Computed values

According to r2SCAN+rVV10//rev-vdW-DF2, the elementary step CH3N(CH3)NH* → N(CH3)2* + NH* on HfN(100) with mixed Hf/N termination (remark: not checked against measurements) has a reaction energy (each species adsorbed separately) of -1.30 eV.
At the RPBE//rev-vdW-DF2 level, CH3CH(CH3)NH* → CH3CH(CH3)N* + H* on Al/Cu-terminated θ-CuAl2(101) (remark: not checked against measurements) shows a reaction energy (each species adsorbed separately) of 0.12 eV.
According to r2SCAN+rVV10, the reaction Sn-O + CH3OH → Sn-OCH3 + H-O of one molecule with one Sn-O bond in SnO2 with an amorphous structure (at one 2.11 Å bond picked as typical, with the attacked Sn bonded to 6 O, and the leaving O to 3 Sn at angles of 104° and 104° to the bond) (remark: this method missed its lab check on reaction energies; a learned potential made the glass; other bonds change too; the search is unsure in glasses with a metal; the molecule falls apart with no barrier; includes a lasting rearrangement of the glass) has a reaction energy (from the free gas and the empty glass, negative if favourable) of 3.43 eV.
According to HSE06-D3(BJ)//r2SCAN+rVV10, the etch step (*N)2Si(OH)2 + H2O(g) + H2O(g) → (*N)Si(OH)3 + *NH + H2O(g) (H2O breaking the Si-N back bond, with a second H2O as the proton's relay; once the site has reacted with 1 H2O; the site also has a dative bond to *NH2) on β-Si3N4(0001) with a mixed termination of 6.0 OH nm⁻² and 6.0 NH nm⁻² (1.50 nm² cell) (remark: not checked against measurements; other bonds change too; the surface is metastable, as it has a lower form) has a reaction energy (from the separated reactants to the separated products, at the best site found) of -1.76 eV.
At the optB88-vdW//rev-vdW-DF2 level, the reaction N2H4* → NH2NH* + H* on Rh(111) precovered with 1.3 (Cp) per nm² (1.57 nm² cell) (remark: not checked against measurements) shows a reaction energy (each species adsorbed separately) of -0.39 eV.
According to RPBE//rev-vdW-DF2, the step Al(CH3CH(CH2)CH3)2(CH2CHCH2)* -> Al(CH3CH(CH2)CH3)2* + CH2CHCH2* on the Al-terminated NiAl(100) slab (remark: this method puts whole depositions too far uphill) has a reaction energy (each species adsorbed separately) of -0.85 eV.
At the RPBE//r2SCAN+rVV10 level, the etch step SF4(g) → F (on 3 Mo) + SF3 (near the surface, with no covalent bond to it) (SF4 breaking its S-F bond) on MoS2 monolayer in which one upper S atom in 16 is vacant (1.40 nm² cell) (remark: not checked against measurements; the path was followed in a higher electronic state) shows a reaction energy (from the separated reactants to the product) of 0.12 eV.
At the RPBE//rev-vdW-DF2 level, the reaction Al(C2H5)2(acac)* → Al(C2H5)(acac)* + C2H5* on Al/Cu-terminated η2-CuAl(001) (axes b < c < a) (acac: acetylacetonate) (remark: this method puts whole depositions too far uphill) shows a reaction energy (each species adsorbed separately) of -0.70 eV.
According to rev-vdW-DF2, Al(CH3CH(CH2)CH3)Cl* → AlCl* + CH3CH(CH2)CH3* on the Al-terminated Ni2Al3(10-11) surface (remark: this method puts whole depositions too far uphill) has a reaction energy (each species adsorbed separately) of -0.38 eV.
According to rev-vdW-DF2, the reaction iPr-amd* → CH3CH(CH3)NCCH3* + CH3CH(CH3)N* on Ni/Si-terminated NiSi(010) (axes b < a < c) (iPr-amd: N,N'-diisopropylacetamidinate) (remark: not checked against measurements) has a reaction energy (each species adsorbed separately) of -0.78 eV.
At the r2SCAN+rVV10 level, the etch step (*Ge)GeBr3 + HBr(g) → *GeH + GeBr4(g) (HBr breaking the last Ge-Ge back bond; once the site has reacted with 2 Br2) on dimerized Ge(100)-(2×1) with one terminal Ge-Br bond per dimer atom (1.28 nm² cell) (remark: not checked against measurements; includes the strain of a crowded layer; may include the relief of strain in an etched pit; other bonds change too) shows a reaction energy (from the separated reactants to the separated products) of -2.28 eV, a reaction energy (from the separated reactants to the adsorbed products, before desorption) of -2.61 eV and a desorption energy of the gaseous product of 0.33 eV.
According to RPBE//rev-vdW-DF2, MoOBr* → MoBr* + O* on the Mo/N-terminated β-Mo2N(001) surface (remark: this method puts whole depositions too far uphill) has a reaction energy (each species adsorbed separately) of 1.17 eV.
According to r2SCAN+rVV10//rev-vdW-DF2, hydrogen loss from adsorbed CH3CH2OH (CH3CH2OH* → CH2CH2OH* + H*) on the Ru(0001) slab carrying 1.9 preadsorbed C5H4Me groups per nm² (1.59 nm² cell) (remark: not checked against measurements) has a reaction energy (each species adsorbed separately) of -0.20 eV.
At the HSE06-D3(BJ)//r2SCAN+rVV10 with a ωB97M-V cluster correction level, the reaction O-GaEt2* + N2H4 → O-GaEt(NHNH2)* + C2H6 (co-reactant's ligand exchange; following O-H* + GaEt3 → O-GaEt2* + C2H6; the grafted Ga is bonded to one O and one OH of the surface) on low-cristobalite SiO2(101) carrying 4.9 single (Q³) SiOH groups per 100 Å² (1.63 nm² cell) (remark: not checked against measurements) shows a reaction energy (from the separated reactants to the separated products) of -0.50 eV, a reaction energy (from the separated reactants to the adsorbed products, before desorption) of -0.78 eV and a desorption energy of the gaseous product of 0.28 eV.
According to rev-vdW-DF2, Al(C2H5)3* + RuF5* → Al(C2H5)3F* + RuF4* on RuAl(110) (Al/Ru termination) (remark: this method puts whole depositions too far uphill; a bond is so stretched that an adsorbate may be little more than its pieces) has a reaction energy (each species adsorbed separately) of -1.28 eV.
At the r2SCAN+rVV10//rev-vdW-DF2 level, the reaction SiH3N(C(CH3)(NCH3))(CH3)* → SiH2N(C(CH3)(NCH3))(CH3)* + H* on Sc/Si-terminated ScSi(010) (axes c < a < b) (remark: not checked against measurements) shows a reaction energy (each species adsorbed separately) of -0.12 eV.
At the r2SCAN+rVV10 level, the ligand transfer O* + SOBr2 → O-SOBr* + Br*, which hands Br to a top Mo atom (originally bonded to 6 O) on clean (010)-oriented α-MoO3 slab (1.29 nm² cell) (remark: not checked against measurements; the ligand ends on another atom; the slab may be too thin) shows a reaction energy (from the separated reactants to the product, at the best site found) of 0.64 eV.
At the RPBE//r2SCAN+rVV10 level, the ligand transfer Cl* + HCOOH → HCOO* + HCl, which hands HCOO to a top Ga atom (originally bonded to 3 N and 2 Cl) on GaN(0001):Cl (3 Cl per 4 top Ga) (1.05 nm² cell) (remark: not checked against measurements; other bonds change too; the polar slab has an unscreened field; the product has a lower form) shows a reaction energy (from the separated reactants to the separated products) of 0.64 eV.
According to r2SCAN+rVV10//rev-vdW-DF2, the reaction cyclo[C(CH3)(SiCl3)CHCHCHCH]* → cyclo[C(CH3)(SiCl2)CHCHCHCH]* + Cl* on Si-terminated ZrSi2(021) (axes c < a < b) (remark: not checked against measurements) has a reaction energy (each species adsorbed separately) of -1.23 eV.
According to r2SCAN+rVV10//rev-vdW-DF2, N2O* dissociation to NO* + N* on Cl/Mo(110) with 8.9 Cl atoms/nm² (1.12 nm² cell) (remark: not checked against measurements; the layer rearranges into a higher form than its reference, and a lower one may exist; an adsorbed state may be short-lived) has a reaction energy (each species adsorbed separately) of -1.66 eV.
At the rev-vdW-DF2 level, CH2C(O)CHC(CH)O* + O* → CHC(O)CHC(CH)O* + OH* on Ir(100) (remark: not checked against measurements) shows a reaction energy (each species adsorbed separately) of -0.15 eV.
At the r2SCAN on r2SCAN+rVV10 geometries level, the reaction Se-Se + H2S → Se-SH + H-Se of one molecule with one Se-Se bond in GeSe2 with an amorphous structure (at one 2.36 Å bond picked as typical, with the attacked Se bonded to 1 Ge and 1 Se, and the leaving Se to 1 Se and 1 Ge at an angle of 101° to the bond) (remark: the same calculation in r2SCAN+rVV10 missed its lab check on reaction energies; a learned potential made the glass) shows a reaction energy (from the free gas and the empty glass, negative if favourable) of 0.55 eV.
According to r2SCAN+rVV10, the reaction PH2* + H* → PH* + H2(g) (elimination from an adsorbed fragment; the group's H leaves with the other site's H) at two bonded surface atoms (Ga-PH2 and Sb-H) on otherwise uncovered (110) surface of GaSb (1.58 nm² cell) (remark: not checked against measurements) has a reaction energy (to the separated products) of 0.47 eV, a reaction energy (to the adsorbed products, before desorption) of 0.40 eV and a desorption energy of the gaseous product of 0.07 eV.
At the rev-vdW-DF2 level, the reaction Rh(PF3)* → Rh* + PF3* on Si-terminated MnP-type RhSi(011) (axes b < a < c) precovered with 15.2 Si per nm² (1.58 nm² cell) (remark: this method puts whole depositions too far uphill) shows a reaction energy (each species adsorbed separately) of 1.44 eV.
At the PBE0-D3(BJ) on r2SCAN+rVV10 geometries level, the reaction Al-O + CH3OH → Al-OCH3 + H-O of one molecule with one Al-O bond in LaAlO3 with an amorphous structure (lowest found in a search over such bonds) (remark: the same calculation in r2SCAN+rVV10 missed its lab check on reaction energies; a learned potential made the glass; the search is unsure in glasses with a metal; the attacked bond doesn't fully break) shows a reaction energy (from the free gas and the empty glass, negative if favourable) of -0.61 eV.
According to optB88-vdW//rev-vdW-DF2, the transfer of one hydrogen atom from AlH(CH3)2* to the surface, leaving Al(CH3)2*, on IrAl(110) (Al/Ir-terminated, 2.9 preadsorbed CH2CHCH2/nm²) (1.02 nm² cell) (remark: this method puts whole depositions too far uphill) has a reaction energy (each species adsorbed separately) of -0.07 eV.
According to optB88-vdW//rev-vdW-DF2, the reaction CoCl2* → CoCl* + Cl* on Al/Co-terminated CoAl(110) precovered with 14.3 Al per nm² (0.91 nm² cell) (remark: this method puts whole depositions too far uphill; an adsorbed state may be short-lived; it may split as it lands; the surface itself rearranges) has a reaction energy (each species adsorbed separately) of -0.15 eV.
According to RPBE//r2SCAN+rVV10, the etch step (*Si)SiI3 + HI(g) → *SiH + SiI4(g) (HI breaking the last Si-Si back bond; once the site has reacted with 2 HI) on Si(111) with a monolayer of H (one on each outermost Si atom) (1.15 nm² cell) (remark: not checked against measurements; may include the relief of strain in an etched pit; other bonds change too) has a reaction energy (from the separated reactants to the adsorbed products, before desorption) of -1.17 eV.
At the rev-vdW-DF2 level, the reaction Mo((CH3)3CN)2(N(CH3)2)2* → Mo((CH3)3CN)2(CH3NCH2)(N(CH3)2)* + H* on Mo/Si-terminated tetragonal MoSi2(110) (remark: this method puts whole depositions too far uphill) shows a reaction energy (each species adsorbed separately) of 0.08 eV.
At the r2SCAN on r2SCAN+rVV10 geometries level, the reaction Zr-O + HBr → Zr-Br + H-O of one molecule with one Zr-O bond in amorphous ZrO2 (at one 1.96 Å bond picked for a low transition state, with the attacked Zr bonded to 6 O, and the leaving O to 2 Zr at an angle of 146° to the bond) (remark: the same calculation in r2SCAN+rVV10 missed its lab check on reaction energies; a learned potential made the glass; other bonds change too; the search is unsure in glasses with a metal) shows a reaction energy (from the free gas and the empty glass, negative if favourable) of 0.51 eV.
At the rev-vdW-DF2 level, the reaction HfF4* + SiH3* → HfF3* + SiH3F* on Si-terminated HfSi(210) (axes b < c < a) (remark: this method puts whole depositions too far uphill) shows a reaction energy (each species adsorbed separately) of 0.69 eV.
According to r2SCAN+rVV10//rev-vdW-DF2, the reaction C2H2* → CHC* + H* on Co/Si-terminated CoSi2(110) (remark: not checked against measurements) has a reaction energy (each species adsorbed separately) of 0.97 eV.